Cl6 Cs1 Sn1 Y1 (#149), -0.75% equibiaxial strain in (0001)
functional: DD-RSH-CAM
computed band gap: 6.46 eV

As3 B2 Ga4 Sb3 (#156), +1.5% equibiaxial strain in (0001)
functional: PBEsol+D3(BJ)
computed band gap: 0.00 eV

In1 La1 Se3 (#62)
functional: PET-OMat-S+D3(BJ) (machine-learned potential)
volume: 26.1 Å³/atom

MoPt2-type CrNi₂ (#71)
functional: r2SCAN-L
formation energy: 0.03 eV/atom